Simulation summary

With r2SCAN, we obtain for RuPtGaAl [F-43m] a plasma frequency of 4.59 eV, a rms Fermi velocity of 5.83 ×10⁵ m/s and a resistivity times mean free path of 17.9 ×10⁻¹⁶ Ω m².
Calculations on the Ga-Sn-Bi compound GaSn₂Bi [R3m, #160] with r2SCAN+rVV10 yield a plasma frequency of 7.28 eV, a rms Fermi velocity of 11.4 ×10⁵ m/s, a resistivity times mean free path of 11.0 ×10⁻¹⁶ Ω m², a lowest plasma frequency of 6.24 eV, a highest plasma frequency of 9.01 eV and a resistivity times mean free path along best axis of 7.60 ×10⁻¹⁶ Ω m².
With r2SCAN, we obtain for the Th-Pt-Au compound Th₄Pt₃Au [Imm2, #44] a plasma frequency of 4.18 eV, a rms Fermi velocity of 5.02 ×10⁵ m/s, a resistivity times mean free path of 15.4 ×10⁻¹⁶ Ω m², a lowest plasma frequency of 3.74 eV, a highest plasma frequency of 4.66 eV and a resistivity times mean free path along best axis of 13.0 ×10⁻¹⁶ Ω m².
Calculations on Sc2NTe [R-3m] with r2SCAN yield a plasma frequency of 3.41 eV, a rms Fermi velocity of 3.40 ×10⁵ m/s, a resistivity times mean free path of 15.8 ×10⁻¹⁶ Ω m², a lowest plasma frequency of 1.16 eV, a highest plasma frequency of 4.09 eV and a resistivity times mean free path along best axis of 11.0 ×10⁻¹⁶ Ω m².
With r2SCAN, we obtain for the scandium bismuth nitride Sc₄Bi₂N [I4/mmm, #139] a plasma frequency of 2.74 eV, a rms Fermi velocity of 3.14 ×10⁵ m/s, a resistivity times mean free path of 22.7 ×10⁻¹⁶ Ω m², a lowest plasma frequency of 2.09 eV, a highest plasma frequency of 3.01 eV and a resistivity times mean free path along best axis of 19.4 ×10⁻¹⁶ Ω m².
Calculations on the lanthanum magnesium palladium phosphide LaMgPd₂P₂ [P3̄m1, #164] with r2SCAN yield a plasma frequency of 3.83 eV, a rms Fermi velocity of 5.31 ×10⁵ m/s, a resistivity times mean free path of 19.3 ×10⁻¹⁶ Ω m², a lowest plasma frequency of 2.21 eV, a highest plasma frequency of 4.42 eV and a resistivity times mean free path along best axis of 15.2 ×10⁻¹⁶ Ω m².
Calculations on KGe₂Cl₆ [C2/m, #12] with r2SCAN+rVV10 yield a plasma frequency of 3.04 eV, a rms Fermi velocity of 9.64 ×10⁵ m/s, a resistivity times mean free path of 51.1 ×10⁻¹⁶ Ω m², a lowest plasma frequency of 0.06 eV, a highest plasma frequency of 5.26 eV and a resistivity times mean free path along best axis of 17.0 ×10⁻¹⁶ Ω m².
Calculations on the Pd-Pt-Au compound Pd₂Pt₂Au₃ [C2/m, #12] with r2SCAN yield a plasma frequency of 4.83 eV, a rms Fermi velocity of 3.89 ×10⁵ m/s, a resistivity times mean free path of 9.84 ×10⁻¹⁶ Ω m², a lowest plasma frequency of 4.37 eV, a highest plasma frequency of 5.42 eV and a resistivity times mean free path along best axis of 7.54 ×10⁻¹⁶ Ω m².
With r2SCAN, we obtain for the Ba-Zn-Al compound BaZnAl₃ [I4mm, #107] a plasma frequency of 4.50 eV, a rms Fermi velocity of 7.21 ×10⁵ m/s, a resistivity times mean free path of 18.7 ×10⁻¹⁶ Ω m², a lowest plasma frequency of 3.47 eV, a highest plasma frequency of 4.94 eV and a resistivity times mean free path along best axis of 16.5 ×10⁻¹⁶ Ω m².
With r2SCAN, we obtain for the titanium molybdenum carbide Ti₂Mo₂C₃ [C2/m, #12] a plasma frequency of 4.00 eV, a rms Fermi velocity of 4.46 ×10⁵ m/s, a resistivity times mean free path of 14.6 ×10⁻¹⁶ Ω m², a lowest plasma frequency of 3.09 eV, a highest plasma frequency of 4.45 eV and a resistivity times mean free path along best axis of 12.0 ×10⁻¹⁶ Ω m².
Calculations on the Ca-Ir-Ga compound CaIr₃Ga₄ [P4/mmm, #123] with r2SCAN yield a plasma frequency of 4.56 eV, a rms Fermi velocity of 5.68 ×10⁵ m/s, a resistivity times mean free path of 14.5 ×10⁻¹⁶ Ω m², a lowest plasma frequency of 4.17 eV, a highest plasma frequency of 4.74 eV and a resistivity times mean free path along best axis of 13.2 ×10⁻¹⁶ Ω m².
With r2SCAN, we obtain for the titanium tantalum boride TiTa₂B₄ [Immm, #71] a plasma frequency of 4.45 eV, a rms Fermi velocity of 6.56 ×10⁵ m/s, a resistivity times mean free path of 17.5 ×10⁻¹⁶ Ω m², a lowest plasma frequency of 4.26 eV, a highest plasma frequency of 4.76 eV and a resistivity times mean free path along best axis of 15.1 ×10⁻¹⁶ Ω m².